With PET-OMat-S (machine-learned potential), we obtain for Rh4CoGa5 in P4/mmm a VRH shear modulus G of 60.09 GPa, a polycrystalline Young's modulus (Hill) of 161.5 GPa, an elastic stiffness coefficient c$_{11}$ of 235.1 GPa, an elastic stiffness coefficient c$_{12}$ of 140.1 GPa, an elastic stiffness coefficient c$_{13}$ of 140.7 GPa and an elastic stiffness coefficient c$_{33}$ of 238.1 GPa.
With MACE-MPA-0 (machine-learned potential), we obtain for Ca$_{3}$ZrPd$_{4}$ in No. 123 a VRH shear modulus G of 27.04 GPa, a polycrystalline Young's modulus (Hill) of 70.94 GPa, an elastic stiffness coefficient c$_{11}$ of 96.99 GPa, an elastic stiffness coefficient c$_{12}$ of 52.01 GPa, an elastic stiffness coefficient c$_{13}$ of 45.16 GPa and an elastic stiffness coefficient c$_{33}$ of 88.41 GPa.
Calculations on Mg$_{4}$Cd$_{6}$Se$_{3}$STe$_{6}$ in No. 5 with SevenNet-0 (machine-learned potential) yield a VRH shear modulus G of 11.58 GPa, a polycrystalline Young's modulus (Hill) of 31.55 GPa, an ω$_{max}$(Γ) of the simulation cell of 275.4 cm-1, an alloy formation enthalpy from the I$\bar{4}$m2 parent compounds Mg$_{2}$Cd$_{3}$Se$_{2}$Te$_{3}$ and Mg$_{2}$Cd$_{3}$S$_{2}$Te$_{3}$ of -0.468 meV atom⁻¹, a Poisson's ratio from the Hill-averaged bulk and shear moduli of 0.363 and a polycrystalline P-wave velocity of 3.412 km s⁻¹.
With MACE-MPA-0 (machine-learned potential), we obtain for FeAsO$_{4}$ in No. 31 (remark: not the ground state) a VRH shear modulus G of 49.62 GPa, a polycrystalline Young's modulus (Hill) of 127.8 GPa, a Poisson's ratio from the Hill-averaged bulk and shear moduli of 0.287, a polycrystalline P-wave velocity of 5.999 km s⁻¹, a speed of sound (shear waves, polycrystal) of 3.277 km s⁻¹ and a Θ$_{D}$ (elastic) of 479.7 K.
With MACE-MPA-0 (machine-learned potential), we obtain for RuNiSi in No. 62 a VRH shear modulus G of 105.0 GPa, a polycrystalline Young's modulus (Hill) of 274.4 GPa, a Poisson's ratio from the Hill-averaged bulk and shear moduli of 0.307, a polycrystalline P-wave velocity of 6.578 km s⁻¹, a speed of sound (shear waves, polycrystal) of 3.470 km s⁻¹ and a Θ$_{D}$ (elastic) of 505.6 K.
Calculations on Cs$_{2}$Sr$_{2}$PAs in No. 99 with DFT-PBEsol yield a VRH shear modulus G of 8.62 GPa, a polycrystalline Young's modulus (Hill) of 22.56 GPa, an elastic stiffness coefficient c$_{11}$ of 37.84 GPa and an elastic stiffness coefficient c$_{12}$ of 5.97 GPa.
Calculations on SrCaYAgSe$_{4}$ in No. 10 with PET-OMAD-S (machine-learned potential) yield a VRH shear modulus G of 25.49 GPa, a polycrystalline Young's modulus (Hill) of 66.15 GPa, an ω$_{max}$(Γ) of the simulation cell of 223.5 cm-1, an alloy formation enthalpy from the P2/m parent compounds Ca$_{2}$YAgSe$_{4}$ and Sr$_{2}$YAgSe$_{4}$ of -7.915 meV atom⁻¹, a Poisson's ratio from the Hill-averaged bulk and shear moduli of 0.298 and a polycrystalline P-wave velocity of 4.104 km s⁻¹.
Calculations on In$_{4}$Ga$_{3}$N$_{7}$ in No. 119 with GFN1-xTB (tight binding) yield a VRH shear modulus G of 37.44 GPa, a polycrystalline Young's modulus (Hill) of 98.09 GPa, an elastic stiffness coefficient c$_{11}$ of 141.6 GPa, an elastic stiffness coefficient c$_{12}$ of 46.70 GPa, an elastic stiffness coefficient c$_{13}$ of 68.90 GPa and an elastic stiffness coefficient c$_{33}$ of 122.3 GPa.
With PET-MAD-S 1.6 (machine-learned potential), we obtain for BaMg$_{3}$La$_{2}$ in No. 123 a VRH shear modulus G of 14.02 GPa, a polycrystalline Young's modulus (Hill) of 35.52 GPa, an elastic stiffness coefficient c$_{11}$ of 34.22 GPa, an elastic stiffness coefficient c$_{12}$ of 21.55 GPa, an elastic stiffness coefficient c$_{13}$ of 20.95 GPa and an elastic stiffness coefficient c$_{33}$ of 33.00 GPa.
Calculations on BaMgAuZn in R3m with PET-OMat-S (machine-learned potential) yield a VRH shear modulus G of 11.81 GPa, a polycrystalline Young's modulus (Hill) of 31.94 GPa, an elastic stiffness coefficient c$_{11}$ of 69.34 GPa, an elastic stiffness coefficient c$_{12}$ of 41.48 GPa, an elastic stiffness coefficient c$_{13}$ of 20.42 GPa and an elastic stiffness coefficient c$_{33}$ of 42.29 GPa.
Calculations on MgHg2Se2S in P1 with DFT-PBEsol yield a VRH shear modulus G of 14.50 GPa, a polycrystalline Young's modulus (Hill) of 39.81 GPa, an ω$_{max}$(Γ) of the simulation cell of 330.8 cm-1, an alloy formation enthalpy from the Cm parent compounds MgHg$_{2}$S$_{3}$ and MgHg$_{2}$Se$_{3}$ of -0.050 meV atom⁻¹, a Poisson's ratio from the Hill-averaged bulk and shear moduli of 0.373 and a polycrystalline P-wave velocity of 3.348 km s⁻¹.
Calculations on KIrS$_{2}$ in No. 166 with MACE-MPA-0 (machine-learned potential) yield a VRH shear modulus G of 35.67 GPa, a polycrystalline Young's modulus (Hill) of 90.68 GPa, an elastic stiffness coefficient c$_{11}$ of 150.9 GPa, an elastic stiffness coefficient c$_{12}$ of 41.17 GPa, an elastic stiffness coefficient c$_{13}$ of 35.14 GPa and an elastic stiffness coefficient c$_{33}$ of 89.59 GPa.
Calculations on Ti$_{4}$CoIr$_{3}$Ge$_{4}$ in No. 6 with PET-OMat-S (machine-learned potential) yield a VRH shear modulus G of 66.63 GPa, a polycrystalline Young's modulus (Hill) of 177.8 GPa, an ω$_{max}$(Γ) of the simulation cell of 294.7 cm-1, an alloy formation enthalpy from the Pnma parent compounds TiIrGe and TiCoGe of 2.406 meV atom⁻¹, a Poisson's ratio from the Hill-averaged bulk and shear moduli of 0.335 and a polycrystalline P-wave velocity of 5.119 km s⁻¹.
Calculations on Hf3TaPt4Si4 in Pm with PET-OMAD-S (machine-learned potential) yield a VRH shear modulus G of 91.24 GPa, a polycrystalline Young's modulus (Hill) of 237.2 GPa, an ω$_{max}$(Γ) of the simulation cell of 389.5 cm-1, an alloy formation enthalpy from the Pnma parent compounds HfPtSi and TaPtSi of -1.199 meV atom⁻¹, a Poisson's ratio from the Hill-averaged bulk and shear moduli of 0.300 and a polycrystalline P-wave velocity of 4.718 km s⁻¹.
Calculations on Zn$_{3}$Cd$_{3}$S$_{2}$SeTe$_{3}$ in No. 8 with PET-OMat-S (machine-learned potential) yield a VRH shear modulus G of 19.34 GPa, a polycrystalline Young's modulus (Hill) of 50.84 GPa, an ω$_{max}$(Γ) of the simulation cell of 266.4 cm-1, an alloy formation enthalpy from the Cm parent compounds Cd$_{6}$S$_{2}$SeTe$_{3}$ and Zn$_{6}$S$_{2}$SeTe$_{3}$ of 1.661 meV atom⁻¹, a Poisson's ratio from the Hill-averaged bulk and shear moduli of 0.314 and a polycrystalline P-wave velocity of 3.713 km s⁻¹.
With DFT-HSE06, we obtain for Ca$_{2}$ScAgTe$_{4}$ in No. 10 a VRH shear modulus G of 22.86 GPa, a polycrystalline Young's modulus (Hill) of 58.96 GPa, a Poisson's ratio from the Hill-averaged bulk and shear moduli of 0.289, a polycrystalline P-wave velocity of 3.838 km s⁻¹, a speed of sound (shear waves, polycrystal) of 2.089 km s⁻¹ and a Θ$_{D}$ (elastic) of 224.7 K.
With PET-MAD-S 1.6 (machine-learned potential), we obtain for Mg$_{4}$Pd$_{5}$Au in No. 123 (remark: doubtful: the cell is unstable against strain in DFT) a VRH shear modulus G of 27.44 GPa, a polycrystalline Young's modulus (Hill) of 75.37 GPa, an elastic stiffness coefficient c$_{11}$ of 104.3 GPa, an elastic stiffness coefficient c$_{12}$ of 96.12 GPa, an elastic stiffness coefficient c$_{13}$ of 92.74 GPa and an elastic stiffness coefficient c$_{33}$ of 125.8 GPa.
Calculations on Ca$_{3}$Pd$_{2}$Au in No. 123 with PET-MAD-S 1.6 (machine-learned potential) yield a VRH shear modulus G of 24.23 GPa, a polycrystalline Young's modulus (Hill) of 63.90 GPa, an elastic stiffness coefficient c$_{11}$ of 90.34 GPa, an elastic stiffness coefficient c$_{12}$ of 43.85 GPa, an elastic stiffness coefficient c$_{13}$ of 42.48 GPa and an elastic stiffness coefficient c$_{33}$ of 89.54 GPa.
With PET-OMat-S (machine-learned potential), we obtain for Co$_{2}$Pt$_{4}$Ni$_{3}$ in No. 12 a VRH shear modulus G of 88.94 GPa, a polycrystalline Young's modulus (Hill) of 231.4 GPa, an ω$_{max}$(Γ) of the simulation cell of 233.8 cm-1, a Poisson's ratio from the Hill-averaged bulk and shear moduli of 0.301, a polycrystalline P-wave velocity of 4.543 km s⁻¹ and a speed of sound (shear waves, polycrystal) of 2.426 km s⁻¹.
Calculations on chalcopyrite MgSnSb$_{2}$ with MACE-MPA-0 (machine-learned potential) yield a VRH shear modulus G of 11.04 GPa, a polycrystalline Young's modulus (Hill) of 30.54 GPa, an elastic stiffness coefficient c$_{11}$ of 53.73 GPa, an elastic stiffness coefficient c$_{12}$ of 38.18 GPa, an elastic stiffness coefficient c$_{13}$ of 39.19 GPa and an elastic stiffness coefficient c$_{33}$ of 52.43 GPa.
Calculations on CrFe$_{3}$Co$_{8}$ in No. 8 with MEAM (force field) yield a VRH shear modulus G of 70.49 GPa, a polycrystalline Young's modulus (Hill) of 189.9 GPa, an ω$_{max}$(Γ) of the simulation cell of 306.1 cm-1, a Poisson's ratio from the Hill-averaged bulk and shear moduli of 0.347, a polycrystalline P-wave velocity of 5.967 km s⁻¹ and a speed of sound (shear waves, polycrystal) of 2.888 km s⁻¹.
Calculations on Nb3V3Pt2 in R32 with MACE-MPA-0 (machine-learned potential) yield a VRH shear modulus G of 73.75 GPa, a polycrystalline Young's modulus (Hill) of 197.2 GPa, an elastic stiffness coefficient c$_{11}$ of 294.4 GPa, an elastic stiffness coefficient c$_{12}$ of 150.7 GPa, an elastic stiffness coefficient c$_{13}$ of 160.4 GPa and an elastic stiffness coefficient c$_{33}$ of 284.8 GPa.
Calculations on Sc$_{4}$PAsSb$_{2}$ in No. 74 with PET-OMat-S (machine-learned potential) yield a VRH shear modulus G of 39.90 GPa, a polycrystalline Young's modulus (Hill) of 101.9 GPa, an ω$_{max}$(Γ) of the simulation cell of 290.2 cm-1, a Poisson's ratio from the Hill-averaged bulk and shear moduli of 0.277, a polycrystalline P-wave velocity of 5.156 km s⁻¹ and a speed of sound (shear waves, polycrystal) of 2.863 km s⁻¹.
With DFT-r2SCAN, we obtain for LiCdInTe$_{3}$ in No. 1 a VRH shear modulus G of 12.31 GPa, a polycrystalline Young's modulus (Hill) of 32.39 GPa, a Poisson's ratio from the Hill-averaged bulk and shear moduli of 0.316, a polycrystalline P-wave velocity of 3.014 km s⁻¹, a speed of sound (shear waves, polycrystal) of 1.563 km s⁻¹ and a Θ$_{D}$ (elastic) of 160.9 K.
Calculations on Th$_{2}$PAsO in No. 10 with SevenNet-l3i5 (machine-learned potential) yield a VRH shear modulus G of 28.82 GPa, a polycrystalline Young's modulus (Hill) of 78.19 GPa, an ω$_{max}$(Γ) of the simulation cell of 571.9 cm-1, a Poisson's ratio from the Hill-averaged bulk and shear moduli of 0.357, a polycrystalline P-wave velocity of 3.950 km s⁻¹ and a speed of sound (shear waves, polycrystal) of 1.865 km s⁻¹.
Calculations on WVO$_{4}$ in No. 31 with DFT-PBEsol (remark: doubtful) yield a VRH shear modulus G of 122.3 GPa, a polycrystalline Young's modulus (Hill) of 314.1 GPa, a Poisson's ratio from the Hill-averaged bulk and shear moduli of 0.284, a polycrystalline P-wave velocity of 7.136 km s⁻¹, a speed of sound (shear waves, polycrystal) of 3.919 km s⁻¹ and a Θ$_{D}$ (elastic) of 596.2 K.
Calculations on Pb2Bi2AsPO10 in P1 with MACE-MPA-0 (machine-learned potential) yield a VRH shear modulus G of 22.53 GPa, a polycrystalline Young's modulus (Hill) of 55.83 GPa, an ω$_{max}$(Γ) of the simulation cell of 938.9 cm-1, an alloy formation enthalpy from the P$\bar{1}$ parent compounds PbBiPO$_{5}$ and PbBiAsO$_{5}$ of 1.771 meV atom⁻¹, a Poisson's ratio from the Hill-averaged bulk and shear moduli of 0.239 and a polycrystalline P-wave velocity of 3.095 km s⁻¹.
With PET-MAD-S 1.6+D3(BJ) (machine-learned potential), we obtain for RbAuSeS2 in C2/c a VRH shear modulus G of 7.63 GPa, a polycrystalline Young's modulus (Hill) of 19.98 GPa, a Poisson's ratio from the Hill-averaged bulk and shear moduli of 0.310, a polycrystalline P-wave velocity of 2.322 km s⁻¹, a speed of sound (shear waves, polycrystal) of 1.219 km s⁻¹ and a Θ$_{D}$ (elastic) of 134.4 K.
With PET-OMat-S (machine-learned potential), we obtain for CaLa$_{2}$CBi in No. 123 a VRH shear modulus G of 36.66 GPa, a polycrystalline Young's modulus (Hill) of 89.05 GPa, an elastic stiffness coefficient c$_{11}$ of 111.5 GPa, an elastic stiffness coefficient c$_{12}$ of 22.15 GPa, an elastic stiffness coefficient c$_{13}$ of 25.13 GPa and an elastic stiffness coefficient c$_{33}$ of 100.4 GPa.
With SevenNet-l3i5+D3(BJ) (machine-learned potential), we obtain for Ga$_{2}$AlTe$_{3}$ in No. 12 a VRH shear modulus G of 10.75 GPa, a polycrystalline Young's modulus (Hill) of 27.67 GPa and a Poisson's ratio from the Hill-averaged bulk and shear moduli of 0.287.
Calculations on BaSrSi in No. 62 with DFT-PBEsol yield a VRH shear modulus G of 16.68 GPa, a polycrystalline Young's modulus (Hill) of 42.10 GPa, a Poisson's ratio from the Hill-averaged bulk and shear moduli of 0.262, a polycrystalline P-wave velocity of 3.570 km s⁻¹, a speed of sound (shear waves, polycrystal) of 2.026 km s⁻¹ and a Θ$_{D}$ (elastic) of 206.1 K.
With PET-OMAD-S (machine-learned potential), we obtain for Pd$_{10}$Au$_{2}$InBi$_{3}$ in No. 47 a VRH shear modulus G of 36.29 GPa, a polycrystalline Young's modulus (Hill) of 100.3 GPa, an ω$_{max}$(Γ) of the simulation cell of 170.9 cm-1, an alloy formation enthalpy from the I4/mmm parent compounds Pd$_{5}$AuIn$_{2}$ and Pd$_{5}$AuBi$_{2}$ of -8.037 meV atom⁻¹, a Poisson's ratio from the Hill-averaged bulk and shear moduli of 0.382 and a polycrystalline P-wave velocity of 3.758 km s⁻¹.